Computed values

At the vdW-DF3-opt1 level, intermetallic Ta3WMo2 in P4/mmm shows a heat of formation of -0.2 eV atom⁻¹.

At the HSE06 level, NiSi2 in Fm-3m (+3.6% biaxial strain in the (111) plane) shows a N(E) within ~0.2 eV of EF of 0.262 states/eV per atom, an average electron speed at the Fermi level of 7.626 10⁵ m/s, an E_strain of 30.85 meV/atom and a direction-averaged in-plane stress σip (positive for tension) of 10.48 GPa.